compound  symmetry  case  method  remark  result
TiSSe  P3m1  -  DFT-LDA  -  density of states within about 0.2 eV of the Fermi energy 0.269 states/eV per atom; average Fermi velocity 3.718 10⁵ m/s
AgIn  C2/m  (100) surface, 4.9 Å film  vdW-DF-C09  doubtful  density of states within about 0.2 eV of the Fermi energy 0.443 states/eV per atom
MoRu  P-6m2, No. 187  -  GGA-PBEsol  -  density of states within about 0.2 eV of the Fermi energy 0.890 states/eV per atom; average Fermi velocity 5.108 10⁵ m/s
ω-Ti  -  (10-10) slab, t_film = 14.5 Å  GGA-PBE  -  density of states within about 0.2 eV of the Fermi energy 1.206 states/eV per atom
Ni2Cu5  C2/m  -  GGA-PBE  -  density of states within about 0.2 eV of the Fermi energy 0.503 states/eV per atom
ordered NiGe₀.₅Si₀.₅  P2₁/m, No. 11  -  optB86b-vdW  -  density of states within about 0.2 eV of the Fermi energy 0.286 states/eV per atom
Ir3Ni2  C2/m  (100) surface, 11.3 Å film  DFT-LDA  -  density of states within about 0.2 eV of the Fermi energy 1.460 states/eV per atom
NbO  Pm-3m, No. 221  (110) slab, t_film = 7.9 Å  r²SCAN  -  density of states within about 0.2 eV of the Fermi energy 0.653 states/eV per atom
Nb3CN2  P-6m2  (11-20) surface, 7.5 Å film  r2SCAN+D3(BJ)  -  density of states within about 0.2 eV of the Fermi energy 0.573 states/eV per atom
Ni₃Al₄  C2/m, No. 12  -  GGA-PBEsol  -  density of states within about 0.2 eV of the Fermi energy 0.492 states/eV per atom
MoCo₂B₄  -  (001)-cut slab, about 12 Å thick, with iron in place of the outermost cobalt  DFT-LDA  -  density of states within about 0.2 eV of the Fermi energy 0.423 states/eV per atom; spin polarisation near the Fermi level -20.14 %; maximum site-projected spin moment 1.224 μB
ScAuGe  P6₃mc, No. 186  (11-20) slab, t_film = 6.5 Å  WC  -  density of states within about 0.2 eV of the Fermi energy 0.470 states/eV per atom
ordered Ta₀.₅Nb₀.₅N  P-6m2, No. 187  -  GGA-PBE  -  density of states within about 0.2 eV of the Fermi energy 0.070 states/eV per atom
GeSiCSn  R3m, No. 160  (11-20) slab, t_film = 5.7 Å  GGA-PBEsol  -  density of states within about 0.2 eV of the Fermi energy 0.474 states/eV per atom
ordered TiGe₀.₅Si₁.₅  C2, No. 5  -  GGA-PBE  -  density of states within about 0.2 eV of the Fermi energy 0.371 states/eV per atom
CoNiSi2  Pmm2  (110) surface, 6.6 Å film  DFT-LDA  -  density of states within about 0.2 eV of the Fermi energy 0.647 states/eV per atom; maximum site-projected spin moment 0.000 μB
HfZrNiP  P2₁/m, No. 11  (010) slab, t_film = 5.4 Å  GGA-PBEsol  -  density of states within about 0.2 eV of the Fermi energy 1.178 states/eV per atom
AuCu3-type LaBi₃  -  (111) slab, t_film = 11.6 Å  LDA (VWN)  -  density of states within about 0.2 eV of the Fermi energy 0.658 states/eV per atom
WNi  P4/mmm, No. 123  -  GGA-PBEsol  -  density of states within about 0.2 eV of the Fermi energy 0.906 states/eV per atom
In  Im-3m  (001) surface, 5.6 Å film  DFT-LDA  -  density of states within about 0.2 eV of the Fermi energy 0.590 states/eV per atom
NbWO₄  Cmmm, No. 65  (100) slab, t_film = 10.5 Å  r²SCAN  -  density of states within about 0.2 eV of the Fermi energy 0.454 states/eV per atom
La₂Sb  I4/mmm, No. 139  -  GGA-PBEsol  -  density of states within about 0.2 eV of the Fermi energy 1.362 states/eV per atom
ordered Sn₀.₅Ge₀.₅  C2/m, No. 12  -  GGA-PBEsol  -  density of states within about 0.2 eV of the Fermi energy 0.461 states/eV per atom
Ta₂WRu  P4/mmm, No. 123  (110) slab, t_film = 4.5 Å  r2SCAN+SOC  -  density of states within about 0.2 eV of the Fermi energy 0.944 states/eV per atom
Ti2AlC MAX phase  P63/mmc  (11-20) surface, 7.7 Å film  WC  -  density of states within about 0.2 eV of the Fermi energy 0.799 states/eV per atom
orthorhombic NiGe  Pnma, No. 62  (100) slab, t_film = 5.3 Å  r2SCAN+rVV10  -  density of states within about 0.2 eV of the Fermi energy 0.582 states/eV per atom
MoN  I4/mmm  (110) surface, 6.0 Å film  GGA-PBE  -  density of states within about 0.2 eV of the Fermi energy 0.268 states/eV per atom
Ru  Fm-3m  (110) surface, 6.7 Å film  GGA-PBE  -  density of states within about 0.2 eV of the Fermi energy 1.237 states/eV per atom
MnP-type PtSi  -  (001) slab, t_film = 11.8 Å  GGA-PBEsol  -  density of states within about 0.2 eV of the Fermi energy 0.284 states/eV per atom
IrTe₂  C2/m, No. 12  (010) slab, t_film = 6.0 Å  GGA-PBE  -  density of states within about 0.2 eV of the Fermi energy 0.579 states/eV per atom
L12 Mg₃Sn  -  (111) slab, t_film = 12.8 Å  DFT-LDA  doubtful  density of states within about 0.2 eV of the Fermi energy 0.358 states/eV per atom
B2 FeRh  -  (110) slab, t_film = 4.3 Å  GGA-PBE  -  density of states within about 0.2 eV of the Fermi energy 0.805 states/eV per atom; spin polarisation near the Fermi level -51.05 %; maximum site-projected spin moment 3.242 μB